Computed values

[B3LYP-D4/C-PCM with no outer waters] [Ni(NH₃)₆]²⁺ complex in water, octahedral triplet, two unpaired electrons: bond length d(Ni–N_ammonia) = 2.158 angstrom
[ωB97M-V/SMD//B3LYP-D4] aqueous Ge-H scission on germanium (Ge(GeH₃)₂F-H cluster) with F⁻ as the etching species, associative attack at 1 molar etchant, with 3 more water molecules included explicitly (remark: this method missed its lab check): electronic energy of the pre-reaction complex with respect to the separated reactants = -33.4 kJ/mol, E_elec rel. to isolated reactants (INT, adduct) = -49.0 kJ/mol, electronic energy of the second transition state (Ge–H bond breaking with hydrogen transfer) with respect to the isolated reactants = 100.3 kJ/mol
[r2SCAN+rVV10] clean TiN(100), reaction Ru(chd)(CO)3 → Ru(chd)(CO)2* + CO* (Ru(chd)(CO)3 = tricarbonyl(1,3-cyclohexadiene)ruthenium) at a full inhibitor layer of pyridine (bound by pyridine → C5H4N* + ½ H2; 4.5 per nm²), less one molecule per cell,, simulation cell cross-section 1.78 nm²: TS bond length of the reacting Ru–C pair = 2.87 angstrom, TS bond length of the reacting C–Ti pair = 3.94 angstrom
[r2SCAN] Sn_Zn-H complex near the a-Al₂O₃/a-InGaZn₄O₇ interface, depth in a-InGaZn₄O₇ = 6.8 Å, relative to interface 1 (remark: one site in one model; not checked against measurements): dissociation energy for release of a free H atom, defect charge q = +2 in both initial and final states = 1.53 eV, dissociation energy for release of a free H atom, E_F = E_VBM of a-InGaZn₄O₇ = 3.83 eV, energy released on binding a free H atom, with the Fermi level at mid-gap of amorphous InGaZn₄O₇ = 3.17 eV, H binding energy with E_F at the conduction band edge of a-InGaZn₄O₇ (free-atom reference, positive = bound) = 2.51 eV
[r2SCAN+rVV10] polar orthorhombic Hf₀.₅Zr₀.₅O₂ whose cation sites are 6.25% Al and 6.25% Y, with 3.12% of the O sites vacant to compensate, fully relaxed, one Hf₁₄Zr₁₄Al₂Y₂O₆₂ special quasirandom structure (SQS), single-domain, x_1 along the long axis and x_3 along P, with P referenced to fluorite (remark: not checked against measurements): elastic constant C11 = 327 GPa, elastic constant C22 = 381 GPa, elastic constant C33 = 367 GPa, elastic constant C23 = 130 GPa, elastic constant C13 = 113 GPa, elastic constant C12 = 145 GPa
[PBEsol on rescaled r2SCAN geometries (VASP)] GaP (gallium(III) phosphide) in F4̄3m, no. 216, P-site Sn at the (111) ISF, -1 charge state, referenced to the corresponding bulk site on the energetically favored side of the polar fault (remark: not checked against measurements; uncertain by about 0.005 eV from the potential step across the fault): site energy at 0.4 Å from the fault center toward the anion face (hexagonal stacking) = -0.035 eV, site energy ΔE in a hexagonal (h) stacking environment, 2.8 Å from the centre of the planar defect towards the cation-terminated face = -0.030 eV
[r2SCAN] Ge (germanium) in Fd3̄m, no. 227: length of lattice vector a = 5.681 angstrom
[rev-vdW-DF2] reaction Rh(acac)(cod)* → Rh(cod)* + acac* on Rh(111) precovered with 5.1 H per nm², 1.57 nm² cell, acac: acetylacetonate, cod: 1,5-cyclooctadiene (remark: DFT didn't follow the whole path; an earlier saddle may be higher): stretched Rh-O bond length in the TS geometry (bond breaking) = 2.75 angstrom, magnitude of the imaginary frequency at the transition state in the rigid-slab approximation = 36 cm^-1, net adsorbate charge at the transition state from Bader analysis = -0.41 e, ZPE correction to E_a,fwd = -0.05 eV
[PBEsol] β-trisilicon tetranitride in P6₃/m, no. 176, O_{N} defect, N position 2c on the triad axis, defect with net charge +1: on-site spring constant k_min of oxygen in the most compliant direction = 9.0 eV/Å², middle eigenvalue of the on-site force-constant matrix of O = 20.9 eV/Å², O self-force constant along the stiffest principal axis = 20.9 eV/Å²
[HSE06 on r2SCAN geometries] a-InGaZnO (In:Ga:Zn = 2:1:2), Zn atom (with a share of the trapped electrons; neighbours O at 1.94, 1.99 and 2.17 Å; nearest metal In at 2.54 Å; 3.84 Å from the defect) at interstitial H (charge -1; as a hydroxyl; nearest metals Zn at 2.4 Å, In at 2.5 Å, Zn at 2.7 Å, Zn at 2.7 Å and In at 2.9 Å) (remark: such values missed their lab check; a learned potential made the glass; metals trap two of the electrons, and in HSE06 such forms are almost never as stable as charge +1; includes a lasting rearrangement of the glass): C_Q(⁶⁷Zn) = -23.4 MHz, η (EFG) = 0.80
[CCSD(T) with measured sublimation enthalpies and rev-vdW-DF2's formation energy of the solid] reaction MoCl4(g) + 3 SiH4(g) → MoSi2(s) + SiCl4(g) + 6 H2(g): 298 K reaction enthalpy = -5.77 eV
[ωB97M-V//ωB97X-D3(BJ)] gas-phase dissociative ionization e⁻ + SiCpCl3 → SiCl3 + Cp⁺ + 2 e⁻ (remark: not checked against measurements): thermodynamic threshold energy at 0 K = 11.56 eV
[HSE06-D3(BJ)//r2SCAN+rVV10] bare a-HfO₂ slab, etch step SF4(g) → 2 F (each on 1 Hf) + SF2 (on 1 O) (SF4 breaking its S-F bond), 1.19 nm^2 surface supercell (remark: not checked against measurements; one patch of a glass that a learned potential made): reaction energy relative to the separated reactants = -3.54 eV
[HSE06] SiO₂ on (112̄0) 4H-SiC, O atom (bonded to 2 Si at 1.65 to 1.68 Å with an angle of 121°; 4.9 Å from the defect's centre; 0.7 Å into the amorphous SiO2 from the interface) at an O vacancy (charge 0; 0.6 Å into the amorphous SiO2 from the interface) in a stack (remark: one small model of the interface): q_IAO(O) in the ground state = -0.88 e
[r2SCAN+rVV10] amorphous Ta₂O₅ with 4.7 OH/nm², reaction O-H* + MoO2(acac)2 → O-MoO2(acac)* + Hacac (MoO2(acac)2 = bis(acetylacetonato)dioxomolybdenum), simulation cell cross-section 1.27 nm² (remark: one patch of a glass that a learned potential made; the slab has a lower form): newly formed Mo-O bond length in the product = 1.79 angstrom
[harmonic transition-state theory on rev-vdW-DF2] reaction Al(acac)(CH3)* → Al(CH3)* + acac* on Mo(321), acac: acetylacetonate (remark: this method missed its lab check on barriers): log10(k_1/s⁻¹), forward step, T = 200 °C = 2.6, log10(k_1/s⁻¹), forward step, T = 300 °C = 4.5, log10(k_1/s⁻¹), forward step, T = 400 °C = 5.8, 300 °C reverse rate constant per site at unit coverages, log10(k/s⁻¹) = 2.1
[r2SCAN+rVV10] rutile-type TiO₂ with 1 Sn substituted for Ti per 8 formula units, pseudomorphic (110) layer, equibiaxial strain 0%, crystal symmetry C2/m (remark: not checked against measurements): elastic strain energy relative to the stress-free state = 0.0 meV per formula unit, average in-plane stress (tensile positive) = 0.0 GPa
[HSE06 ΔSCF on r2SCAN+rVV10 geometries] hydroxylated α-Al2O3(0001), with 15.3 bridging OH per nm², surface O atom (bonded to H and 2 Al, and to Ru of the adsorbate; donating 2 H bonds to O; level with the adsorbate-free surface's top heavy atom; one of 2 alike) beside the adsorbed product of the step O-H* + Ru(EtCp)2 → O-Ru(EtCp)* + EtCpH, coverage 0.73 per nm² (remark: its lab check passed, but had no case like this; the product may have lower forms): O 1s XPS peak position on a binding-energy scale zeroed at the adsorbate-free surface's vacuum level and calibrated with one measured line = 535.54 eV, E_B(O 1s) − E_B(substrate O 1s) = 1.39 eV
[r2SCAN-D4/SMD//B3LYP-D4 with 12 explicit outer waters] uptake of one C₂H₅NO₂ molecule by [Ti(OH)₄(H₂O)₂](aq) to produce [Ti(C₂H₄NO₂)(OH)₃(H₂O)](aq) with loss of 2 H₂O, ligand, in any protonation state: acetohydroxamate (remark: not checked against measurements, and ωB97M-V/SMD's mean absolute error on binding constants is 1.8 log units): log K at 25 °C = 11.6
[r2SCAN] N3≡Ga• dangling bond near the Al₂SiO₅/GaN(0001) interface, 0.9 Å into the GaN from interface 1, the Ga face, (0001), of GaN against Al2SiO5, total charge +1, reaction: Ga-H + H on an anion → bare Ga + H2 (remark: one path at one site in one model; not checked against measurements): reverse activation energy = 0.16 eV
[r2SCAN+rVV10] slab model of the orthorhombic Pca21 ZrO₂ (111) surface (free-standing, 3 cation layers), polar axis: c, cell area: 46 Å², adsorbed H₂O: 4 per face, H⁺ moved from positive to negative face: 1 (remark: not checked against measurements; some molecules are loosely bound and turn easily; sensitive to the arrangement of H; the k-mesh can miss a band edge): electron affinity of the P+ face measured from the bulk E_C = 1.74 eV, E_ea relative to the bulk conduction-band edge (negatively polarised face) = 1.14 eV
[RPBE] S substituting for Si at the metastable form of the coincidence interface of Si-terminated NiSi2(111) with N-terminated TiN(111), one solute per 0.88 nm² of interface, lattice-matched at 7:12 surface cells with a 10.9° twist, mismatch strain of -2.8% and -2.8% taken up by TiN (remark: the same calculation in r2SCAN missed its lab check; an idealized interface, with no sites tried inside the TiN; the clean interface may be only metastable; the conductor would break within itself first; the fracture surfaces are metastable): ΔW_sep per solute atom (Rice-Wang), solute on the NiSi₂ fracture surface, negative for embrittlement = -1.68 eV
[transition-state theory on ωB97M-V//PBE0-D3(BJ)] gas-phase reaction GeH3(tBu) → GeH4 + Me2C=CH2 (remark: not checked against measurements): common logarithm of the unimolecular rate coefficient in the high-pressure limit (s⁻¹), 200 °C = -30.7, common logarithm of the unimolecular rate coefficient in the high-pressure limit (s⁻¹), 300 °C = -23.0, common logarithm of the unimolecular rate coefficient in the high-pressure limit (s⁻¹), 400 °C = -17.5
[RPBE-D3//r2SCAN+rVV10] tBuNH2 adsorbed on amorphous SiO2 with 4.1 OH per nm², coverage 0.69 per nm², reacted: C4H12N (with H from the surface, unbound) (remark: the same calculation in r2SCAN+rVV10 missed its lab check; one small patch, and a learned potential made the glass; the surface is metastable, as it has a lower form; other products may be lower): reaction energy for chemisorption from the gas, with reaction at the surface (negative = exothermic) = -1.29 eV